Task: estimate the GGA-PBEsol result for In2B2P3As in R3m, no. 160.
Answer: formation energy 0.17 eV per atom

Q: What does GGA-PBEsol give for Sr3Ti2GeO9 in P-3m1, no. 164?
A: The mean electron effective mass is 0.94 electron masses.

Task: estimate the GGA-PBEsol result for Ca2HgF6 in Immm (-2.4% biaxial strain in the (001) plane).
Answer: static dielectric constant 8.7

Task: estimate the r²SCAN result for La3RhAl3Ge2 in P-62m, no. 189.
Answer: density of states within about 0.2 eV of the Fermi level 0.335 states/eV per atom